transition-state theory on optB88-vdW//r2SCAN+rVV10 (no better than guessing on published processes) gives the initial uptake of (1-ethyl-1,4-cyclohexadiene)(ethylbenzene)ruthenium with no inhibitor on bare Ru(0001) vs. amorphous Si3N4 at 4.3 F nm⁻² and 4.3 NH nm⁻² (precursor at 10 Pa) (remark: r2SCAN+rVV10 missed its lab check on sticking probabilities; first steps on ideal surfaces, not a film's selectivity; one patch of a glass that a learned potential made; the limits are for a further step that takes 1 s or no time; the slab has a lower form; this approach missed its lab check on selectivity; uptake on Ru(0001) may be too high; uptake on fluorinated Si3N4 is rough) a lower limit of the log₁₀ uptake-rate ratio, Ru(0001) to fluorinated Si3N4, at 150 °C of 11.2, a lower limit of the log₁₀ uptake-rate ratio, Ru(0001) to fluorinated Si3N4, at 250 °C of 10.2, a lower limit of the log₁₀ uptake-rate ratio, Ru(0001) to fluorinated Si3N4, at 350 °C of 9.5, an upper limit of the common logarithm of the uptake rate on Ru(0001) relative to fluorine-terminated Si3N4 at 150 °C of 14.7, an upper limit of the common logarithm of the uptake rate on Ru(0001) relative to fluorine-terminated Si3N4 at 250 °C of 12.8 and an upper limit of the common logarithm of the uptake rate on Ru(0001) relative to fluorine-terminated Si3N4 at 350 °C of 11.4.